First-principles data

[r2SCAN+rVV10 with PBEsol's Born charges and ε∞] Ruddlesden-Popper-type Ba3Sn2O7, stress-free, space group I4/mmm, the ideal Ruddlesden-Popper cell's axes a ≤ b, single domain at 0 K and fixed strain (remark: not checked against measurements): differential permittivity along b averaged over fields from −1 to +1 MV/cm = 18.5, P(1 MV/cm) − P(0) along b = 1.55 μC cm⁻², dielectric energy density at an applied field of 1 MV/cm in the b direction = 0.77 J/cm³
[DFT (r2SCAN)] IrO2 (space group P42/mnm), hydrogen trapped by the oxygen vacancy, 3 Ir and 1 O around the hydrogen atom (remark: not checked against measurements): vacancy trapping energy of interstitial hydrogen neglecting zero-point energy (positive when trapping is favorable) = 0.83 eV, interstitial H–vacancy binding energy including zero-point energy (positive = attractive) = 0.98 eV
[optB88-vdW//rev-vdW-DF2] (100) facet of HfN, Hf/N-terminated, with adsorbed CH3C, A = 1.03 nm² (remark: not checked against measurements; the program warned about an electronic state): E_form per adsorbate (mean, 1.0 nm⁻², reference states CH4(g), H2(g)) = 2.72 eV, E_form per adsorbate (mean, 1.9 nm⁻², reference states CH4(g), H2(g)) = 2.69 eV, E_form per adsorbate (mean, 2.9 nm⁻², reference states CH4(g), H2(g)) = 2.67 eV, E_form per adsorbate (mean, 3.9 nm⁻², reference states CH4(g), H2(g)) = 2.66 eV, E_form per adsorbate (mean, 4.9 nm⁻², reference states CH4(g), H2(g)) = 2.70 eV, E_form per adsorbate (mean, 5.8 nm⁻², reference states CH4(g), H2(g)) = 2.73 eV
[r2SCAN+rVV10] amorphous SiO2 with 4.1 OH per nm², reaction O-H* + AlMe2(OiPr) → O-AlMe(OiPr)* + CH4 (AlMe2(OiPr) = isopropoxodimethylaluminium) at a full inhibitor layer of (dimethylamino)trimethylsilane (bound by SiMe3(NMe2) + H* → SiC3H9* + C2H7N; 2.8 per nm²), less one molecule per cell,, 1.45 nm² cell (remark: not checked against measurements; one patch of a glass that a learned potential made; the slab has a lower form): reaction energy with the products still adsorbed, referenced to the separated reactants = -2.11 eV
[scalar-relativistic r2SCAN] neutral Ni atom interacting with a neutral In atom in vacuum, spin-polarized (unrestricted), lowest state found: ⟨S²⟩ at 2.2 Å = 0.78
[r2SCAN on r2SCAN+rVV10 geometries] a-HfO2 functionalized with OH at 6.7 groups/nm², surface Hf atom (bonded to 6 O, and to O of the adsorbate; 3.3 Å below the adsorbate-free surface's top heavy atom) beside intact adsorbed CF3COOH, adsorbate coverage of 0.84 per nm² (remark: one small patch, and a learned potential made the glass; at best metastable, as a reacted form is lower; a bond of the surface opens): initial-state Bader charge of Hf (no core hole) = 2.63 e, net Bader charge of the core-ionized hafnium atom, core-hole charge included = 2.78 e
[LAK on r2SCAN geometries] amorphous InGaZnO4 (cooled at 3 K/ps), O atom (bonded to 1 In, 1 Ga and 2 Zn; to 1 In and 2 Zn without the defect; 3.60 Å from the defect) at interstitial H (charge +1; as a hydroxyl; nearest metals Ga at 2.3 Å, Ga at 2.7 Å, In at 2.8 Å, Zn at 2.9 Å and In at 3.0 Å) (remark: such values missed their lab check; a learned potential made the glass; includes a lasting rearrangement of the glass): nuclear quadrupole coupling constant C_Q of ¹⁷O = 2.18 MHz
[PBEsol with a finer k-mesh on r2SCAN+rVV10 geometries] shorted metal-ferroelectric-metal structure of Pca2_1 HfO2(001) with C-terminated TaC(111) as top and bottom electrodes, 8 cation planes thick, rock-salt TaC strained to fit the film, single domain, polarization counted from cubic fluorite (remark: the same calculation in r2SCAN+rVV10 missed its lab check; an electrode reconstructed; an interface reacted; includes any change in the interface's bonding): ΔφBn on switching P from pointing toward the electrode to pointing away from it = -0.40 eV
[detailed balance with unit sticking on r2SCAN+rVV10//rev-vdW-DF2] HI on the mixed nitrogen/titanium-terminated TiN (100) surface (remark: the same calculation in rev-vdW-DF2 missed its lab check on binding energies): log10(k_des/s⁻¹) at 200 °C = 10.5, log10(k_des/s⁻¹) at 300 °C = 11.1, log10(k_des/s⁻¹) at 400 °C = 11.6
[r2SCAN+rVV10] single Ru atom on free-standing graphene with a mono-H-terminated divacancy (4 rim atoms, one H each), transition state for permeation through the layer: vertical distance from the sheet midplane = 1.16 Å, electrons lost by Ru according to Bader charge analysis = 0.43 e, m_Hirshfeld(Ru) = 0.00 μB, total spin moment of the cell = 0 μB, shortest Ru-H distance = 1.92 Å, shortest Ru-C distance = 2.02 Å
[RPBE + dilute-defect thermodynamics with r2SCAN vibrations] VSi2 (space group P6222), vanadium self-interstitial, non-split, open-site interstitial, lowest E_f of those found (remark: not checked against measurements): log10 ceq (per lattice site) at 400 °C, stoichiometric composition = -37.1, log10 of the equilibrium defect concentration per lattice site at 400 °C with 0.2 at.% excess Si = -47.9, log10 of the equilibrium defect concentration per lattice site at 400 °C with 0.2 at.% excess V = -29.8
[PBE0-D3(BJ)] gaseous [BMe2(OtBu)]2: distance from the central B to the ligand C atom = 1.599 Å, distance from the central B to the ligand O atom = 1.560 Å, IAO net atomic charge on the central boron atom = 0.41 e, net atomic charge of the central boron atom by Bader partitioning = 2.12 e, M–M distance, where M is the central atom = 2.299 Å
[DFT-PBEsol] perovskite CaTiO3 with 4 La for Ca and 4 Al for Ti in 8 formula units, one quasi-random cell, stress-free, space group P1, pseudocubic axes a ≤ b ≤ c, single domain at 0 K and fixed strain (remark: the same calculation in r2SCAN+rVV10 missed its lab check; the perovskite cell's tilts and polarity may come from its cation order; the cell is polar, so this may be a frozen ferroelectric's response; r2SCAN+rVV10 overestimates undoped CaTiO3's permittivity): relative permittivity εr in the c direction from the D–E chord between ±1 MV/cm = 50.4, induced polarization at 1 MV/cm in the stiffer direction along the c axis = 4.15 μC cm⁻², stored energy density U for a 1 MV/cm field in the less polarizable sense of the c axis = 2.03 J/cm³, field-induced polarisation along c at 1 MV/cm, softer sense = 4.59 μC cm⁻², stored energy density at 1 MV/cm along c (softer field polarity) = 2.32 J/cm³
[ωB97M-V//ωB97X-D3(BJ)] the gas-phase ion-pair formation e⁻ + SeHEt → SeH⁻ + C2H5⁺ + e⁻ (remark: not checked against measurements): 0 K thermochemical threshold energy = 8.50 eV
[RPBE] cubic ZrN, C_i defect, most stable configuration on the diffusion path (remark: not checked against measurements): P_min, lowest principal value of the elastic dipole tensor Pij (P > 0 for expansion) = 10.3 eV, middle principal value of the elastic dipole tensor Pij (positive = expands the crystal) = 20.8 eV, highest principal component of the elastic dipole tensor, P_max (positive for expansion of the host) = 20.8 eV
[DFT (r2SCAN)] Te:HfO2 in the non-polar Pbcn phase, 12.5% Te on cation sites, fully relaxed, single Hf28Te4O64 SQS (remark: not checked against measurements): shortest cell edge in the pseudocubic setting = 4.980 Å, second-longest pseudocubic lattice parameter = 5.236 Å, max(apc, bpc, cpc) = 5.677 Å